Compound; System; Functional; Shortest Ir–Ir bond length [Å]; Maximum bond distance r_max(Ir–Ir) [Å]; Ir(surface)-C(adsorbate) bond distance [Å]
(2×2)-O_fcc/Ir(111) at θ_O = 0.25; "surface Ir atom (bonded to 9 Ir, and to C of the adsorbate; 1.1 Å below the adsorbate-free surface's top heavy atom) beside intact adsorbed CO, coverage 0.98 per nm²"; r2SCAN+rVV10; 2.73; 2.84; 1.84